Calculated properties

[r2SCAN ΔSCF on r2SCAN+rVV10 geometries] dried amorphous SiO2, with strained, exposed Si and 1.4 free OH per nm², N atom (bonded to N and C, and to Si of the surface) of intact adsorbed benzotriazole, coverage 0.69 per nm² (remark: its lab check passed, but had no case like this; one small patch, and a learned potential made the glass; the surface is metastable, as it has a lower form): core-level N 1s binding energy (from the vacuum level of the adsorbate-free surface, calibrated to one measured line) = 407.56 eV
[HSE06 ΔSCF on r2SCAN+rVV10 geometries] (0001) face of beta-Si3N4 bearing 6.0 NH2 and 6.0 NH species per square nanometre, surface N atom (bonded to H and Si, and to Si of the adsorbate; donating an H bond to N; level with the adsorbate-free surface's top heavy atom) beside the adsorbed product of the step N-H* + SiH2(NHtBu)2 → N-SiH2(NHtBu)* + tBuNH2, adsorbed at an areal density of 0.67/nm² (remark: its lab check passed, but had no case like this; the product may have lower forms): core-level N 1s binding energy (from the vacuum level of the adsorbate-free surface, calibrated to one measured line) = 401.40 eV, core-level N 1s binding-energy shift (relative to the substrate's own line) = 0.97 eV